We ran r2SCAN+rVV10 on a surface Pd atom (bonded to H and 9 Pd; level with the adsorbate-free surface's top heavy atom; one of 2 alike) beside reacted B2H6 (split into B2H5 (on Pd) and H (on Pd)) on clean Pd(111) surface (adsorption density 0.95 nm⁻²) (remark: other products may be lower) and found that its bonded Pd–H distance is 1.76 Å, its shortest Pd-Pd bond distance is 2.69 Å and its length of the longest palladium–palladium bond is 2.81 Å.